PBE+D3(BJ) gives a two-dimensional structure of rhombohedral MnBi₂Se₂Te₂ (No. 166) (thickness 1 layer) a ΔHf of -0.23 eV per atom.
rev-vdW-DF2 predicts that a two-dimensional structure of trigonal PtS₂ (platinum(IV) sulfide) (No. 164) (layer count 3) has a CBM effective mass of 0.36 m₀.
PBEsol gives BaScAlB2O7 (R3) a polycrystalline shear wave velocity of 2.698 km/s and a Debye temperature from elastic constants of 359.7 K.
PBE predicts that the trigonal TaCo₂Cu (11-20) surface (No. 156) (5.3-Å-thick slab) has a net magnetic moment μ of 0.64 μB/atom.
PET-OMat-S (machine-learned potential) gives Al at the Zn position (AlZn) (site 1 of 2) in rhombohedral CdZn₂In₂O₆ (No. 160) (substituted fraction x = 1/8) a substitution energy of -3.71 eV.
PBEsol predicts that a neutral Li vacancy (site 1 of 2) in Li2TaNbO6 (R3) (40-atom cell) has a calculated width of the largest electronic gap close to EF of 3.123 eV and a calculated energy gap between occupied and unoccupied states of 0.000 eV.
LDA gives the rock-salt strontium sulphide (001) surface (No. 225) (14.8-Å-thick slab) an electron affinity of 2.54 eV.
AM05 predicts that Bi at the Sn position (BiSn) in monoclinic SnGe₂O₆ (No. 15) (substituted fraction x = 1/4) (remark: doubtful: it includes the strain energy of another functional's geometry) has a substitution energy of 2.45 eV.